First-principles data

DFT (LDA) run on Nb4AsP3 in Cc, Cc order with 38% unlike pairs finished: ΔE vs. C2 order = -5.955 meV per atom
DFT (PBEsol) run on monoclinic ordered LiTa0.5Nb0.5O3 in C2/m, No. 12 finished: ΔE vs. C2 order = -0.614 meV per atom
DFT (PBEsol) run on triclinic ordered Ta0.5Nb0.5P in P1, No. 1 finished: ΔE vs. C2 order = -0.276 meV per atom
hybrid DFT (HSE06) run on TiIrBr6 in C2/c (remark: doubtful: it includes the strain energy of another functional's geometry) finished: ΔE vs. C2 order = -3.588 meV per atom
LAK run on triclinic ordered AgGaSe0.5S1.5 in P1, No. 1, P1 order with 58% unlike pairs (remark: doubtful: it includes the strain energy of another functional's geometry) finished: ΔE vs. C2 order = 93.35 meV per atom
DFT (r2SCAN) run on monoclinic Sc3InGa2N6 in C2/m, No. 12, C2/m order with 53% unlike pairs finished: ΔE vs. C2 order = -1.067 meV per atom
HSE03 run on monoclinic ordered CdSnAs0.5P1.5 in Pc, No. 7 (remark: doubtful: it includes the strain energy of another functional's geometry) finished: ΔE vs. C2 order = 32.53 meV per atom
vdW-DF2 run on monoclinic ordered Mg0.375Zn0.625O in Cm, No. 8 finished: ΔE vs. C2 order = 2.298 meV per atom
PBEsol+D3 run on monoclinic Ga2Al2NP3 in Pm, No. 6 (remark: doubtful: it includes the strain energy of another functional's geometry) finished: ΔE vs. C2 order = 1.188 meV per atom
hybrid DFT (HSE06) run on monoclinic ordered Sn0.5Ge0.5Te in C2/m, No. 12, C2/m order (remark: doubtful: it includes the strain energy of another functional's geometry) finished: ΔE vs. C2 order = 16.32 meV per atom
hybrid DFT (HSE06) run on monoclinic ScInSi2O7 in C2/c, No. 15 (remark: doubtful: it includes the strain energy of another functional's geometry) finished: ΔE vs. C2 order = 0.109 meV per atom
DFT (r2SCAN) run on monoclinic ordered Ta0.25Nb0.75P in Cc, No. 9, Cc order with 50% unlike pairs (remark: doubtful: it includes the strain energy of another functional's geometry) finished: ΔE vs. C2 order = 0.115 meV per atom
hybrid DFT (HSE06) run on monoclinic LuScTi2O7 in C2/c, No. 15 (remark: doubtful: it includes the strain energy of another functional's geometry) finished: ΔE vs. C2 order = 4.888 meV per atom
PW91 run on rhombohedral ordered Sc0.5Ga0.5N in R-3m, No. 166 (remark: doubtful: it includes the strain energy of another functional's geometry) finished: ΔE vs. C2 order = -16.62 meV per atom
MACE-MPA-0 (machine-learned potential) run on orthorhombic ordered TiSi0.5Ge1.5 in C2221, No. 20 finished: ΔE vs. C2 order = -6.800 meV per atom